formula  symmetry  system  method  remark  formation energy [eV]
triclinic Mn2MgP2O8F2  #1  neutral F vacancy (V_F) (next to 2 Mn), supercell size: 30 atoms, reference: pure elements  DFT (LDA)  doubtful: it includes the strain energy of another functional's geometry  3.91
orthorhombic Ga6P3As2Sb  #25  neutral P vacancy (V_P) (site 3 of 3), supercell size: 24 atoms, reference: pure elements  MACE-MPA-0 (machine-learned potential)  -  2.17
monoclinic ZnCd4SeTe4  #8  neutral Te vacancy (V_Te) (site 1 of 4), supercell size: 30 atoms, reference: pure elements  DFT-PBEsol  -  2.45
hexagonal Hf3C2Sb  #194  neutral C interstitial (C_i), supercell size: 36 atoms, reference: pure elements  DFT-PBEsol  -  2.17
tetragonal Nb3Ni2 intermetallic  #139  neutral Nb vacancy (V_Nb) (14-fold site), in the niobium-rich limit, using a cell of 25 atoms  DFT-PBEsol  -  2.66
hexagonal Sc3Pd2In4 intermetallic  #174  neutral antisite Sc on the In sublattice (Sc_In) (9-fold site), supercell size: 27 atoms, reference: pure elements  LAK  doubtful: it includes the strain energy of another functional's geometry  1.49
monoclinic titanium zinc antimonide (Ti10ZnSb5)  #5  neutral Sb vacancy (V_Sb) (next to 10 Ti), supercell size: 32 atoms, reference: pure elements  DFT (r2SCAN)  -  4.09
tetragonal Ni9InSn2 intermetallic  #123  neutral In vacancy (V_In), supercell size: 48 atoms, reference: pure elements  DFT-PBEsol  -  3.10